amorphous InGaZnO₄ slab bearing 6.9 OH per square nanometer of surface, band of the C-C stretch of CH3 bonded to C (mixed with the rock of CH3 bonded to C; the lower in wavenumber of 2 such; 2 modes per cell) at the reacting site after the step O-H* + Si(OEt)4 → O-Si(OEt)3* + EtOH, 1.2 nm² cell
functional: PBEsol
remark: one small patch, and a learned potential made the glass; the product may have lower forms
mean length of the stretching bonds: 1.511 Å

Si(001)-2×1 with adsorbed H on all spectator sites, band of the antisymmetric Si-H stretch of SiH3 bonded to Si (2 modes per cell) at the reacting site after the step SiH3Cl(g) → SiH3* + Cl* (at the two atoms of one dimer (bare Si and bare Si)), 2.4 nm² cell
functional: r²SCAN+rVV10
remark: the product may have lower forms
mean length of the stretching bonds: 1.485 Å
Cartesian force constant between the bond's two atoms (along the bond): 16.7 eV/Å²

amorphous SiO₂ slab bearing 4.1 OH per square nanometer of surface, band of the O-H stretch of hydrogen-bonded OH bonded to Si (the lower in wavenumber of 2 such; one mode per cell) at the reacting site before the step O-H* + (O)2Hf(C5H5)(NMe2)* → (O)3Hf(C5H5)* + HNMe2 (earlier: HfCp(NMe2)3 binds at O-H and loses NMe2 as HNMe2, then the grafted group loses NMe2 as HNMe2 to another O-H), 1.5 nm² cell
functional: r²SCAN+rVV10
remark: one small patch, and a learned potential made the glass
mean length of the stretching bonds: 0.980 Å
Cartesian force constant between the bond's two atoms (along the bond): 40.2 eV/Å²
hydrogen-bond length from H to O: 1.66 Å

β-Si₃N₄(0001) with NH₂ and NH coverages of 6.0 and 6.0 nm⁻², band of the C-C stretch of CH2 bonded to C and Si (mixed with the rock of CH3 bonded to C; C-C stretch of CH3 bonded to C; the lower in wavenumber of 2 such; one mode per cell) at the reacting site after the step N-H* + Si(nPr)Cl3 → N-Si(nPr)Cl2* + HCl, 1.5 nm² cell
functional: r²SCAN+rVV10
remark: the product may have lower forms
mean length of the stretching bonds: 1.529 Å
Cartesian force constant between the bond's two atoms (along the bond): 17.2 eV/Å²
share of the named motion in the band: 32 %